crystal & space group & system & theory & remark & result \\
\hline
AlKC$_2$O$_6$ & R$\bar{3}$, rhombohedral & - & HSE06 hybrid DFT & - & calculated max. energy gap near E$_F$ 6.803 eV; calculated E$_{gap}$ (HOMO-LUMO) 6.803 eV \\
Ba2AuInO4 & P4/mmm & Cd substituting for In, 1 in 4 & HISS & doubtful & calculated max. energy gap near E$_F$ 1.993 eV; total spin magnetic moment of the cell 0.500 Bohr magnetons; largest local spin magnetic moment μ$_{spin}$ 0.096 Bohr magnetons \\
In$_3$La$_9$O$_2$ & P$\bar{3}$m1, trigonal & neutral La monovacancy (13-fold site), 28-atom cell, from the pure elements & HSE06 hybrid DFT & doubtful: it includes the strain energy of another functional's geometry & E$_f$ 1.27 eV \\
SnPdScLi & F$\bar{4}$3m, cubic & neutral Sc-on-Li antisite, 32-atom cell, from the pure elements & TM & doubtful: it includes the strain energy of another functional's geometry & E$_f$ 1.35 eV \\
TaV2N3 & R32 & - & DFT (PBEsol) & - & mean atomic volume 9.2 Å³/atom \\
Co$_5$Se$_8$ & F$\bar{4}$3m, cubic & - & SevenNet-l3i5 (machine-learned potential) & - & lowest zone-centre optic mode frequency (negative when imaginary) 55.44 1/cm \\
RhTeBr & P2$_1$/m, monoclinic & isolated sheet, 2 layers & HSE12s & - & calculated E$_g$ (direct) 1.649 eV \\
Ba8Au2P & C2/m & (001) surface, 14.8 Å film & r2SCAN meta-GGA & - & mean NN distance 3.152 Å; slab thickness d between the centres of the outermost atoms 11.82 Å; smallest interatomic separation 3.113 Å \\
MnTl$_2$Cl$_2$Br$_4$ & I4/mmm, tetragonal & neutral Cl-on-Mn antisite, 36-atom cell, from the pure elements & SevenNet-l3i5 (machine-learned potential) & doubtful: the cell's symmetry or starting geometry may have kept it from a lower structure & E$_f$ 5.49 eV \\
(101) PdRb$_2$Br$_4$Cl$_2$ surface & I4/mmm, tetragonal & 17.6 Å film & rev-vdW-DF2 & - & calculated E$_g$ 0.73 eV \\
Pd$_6$FeHf & P6$_3$/mmc, hexagonal & Co-for-Pd substitution (site 2 of 2), 1 in 24 & DFT (PBEsol) & - & density of states within about 0.4 eV of the Fermi energy 0.634 states/eV per atom; DOS spin polarization near E$_F$ -30.70 %; total spin magnetic moment of the cell 17.5 Bohr magnetons; largest local spin magnetic moment μ$_{spin}$ 3.387 Bohr magnetons \\
(10$\bar{1}$0) RhKSe$_2$ surface & P$\bar{3}$m1, trigonal & 13.2 Å film & PET-MAD-S 1.6 (machine-learned potential) & - & specific surface energy 0.50 J/m² \\